{"compound": "gas-phase oxidative addition of CH4 to Ru(C6H6) to form RuH(C6H6)(CH3)", "method": "ωB97X-D3(BJ) (ωB97X-V for some structures)", "remark": "spin-contaminated", "relative entropy ΔS of the singlet TS in step 1 of 2 at 298 K and 1 bar (separated reactants as zero) [J/(mol K)]": -103.9, "ZPE correction to the TS enthalpy relative to the isolated reactants (singlet surface, step 1 of 2) [kJ/mol]": 1.5}
{"compound": "gas-phase ligand exchange Co(Me-amd)2 + Al(CH3)3 → Co(Me-amd)(CH3) + Al(Me-amd)(CH3)2", "system": "Me-amd: N,N'-dimethylacetamidinate", "method": "ωB97X-D3(BJ)", "transition-state entropy at 298 K and 1 bar (relative to the separated reactants, quartet path, step 2 of 2) [J/(mol K)]": -200.1, "zero-point contribution to the transition-state enthalpy (relative to the separated reactants, quartet path, step 2 of 2) [kJ/mol]": 8.2}
{"compound": "gas-phase proton-transfer reaction SiBr(NH2)3 + NH3 → Si(NH2)4 + HBr", "method": "ωB97X-D3(BJ)", "relative entropy ΔS of the singlet TS in step 1 of 2 at 298 K and 1 bar (separated reactants as zero) [J/(mol K)]": -159.1, "ZPE correction to the TS enthalpy relative to the isolated reactants (singlet surface, step 1 of 2) [kJ/mol]": 15.2}
{"compound": "Ti(CH3)2Cl2 + Al(CH3)3 → Ti(CH3)3Cl + Al(CH3)2Cl (gas-phase ligand exchange)", "method": "ωB97X-D3(BJ)", "relative entropy ΔS of the singlet TS in step 1 of 2 at 298 K and 1 bar (separated reactants as zero) [J/(mol K)]": -178.2, "ZPE correction to the TS enthalpy relative to the isolated reactants (singlet surface, step 1 of 2) [kJ/mol]": 5.6}
{"compound": "gas-phase reaction Ru(C2H5)Cp(CO)2 + Si(NH2)(OSiH3)3 → Ru(NHSi(OSiH3)3)Cp(CO)2 + C2H6", "system": "second reactant: a molecular model of an amino group on oxide; surface modeled: silicon oxynitride", "method": "ωB97X-D3(BJ)", "relative entropy ΔS of the singlet TS in step 1 of 3 at 298 K and 1 bar (separated reactants as zero) [J/(mol K)]": -221.8, "ZPE correction to the TS enthalpy relative to the isolated reactants (singlet surface, step 1 of 3) [kJ/mol]": -9.6}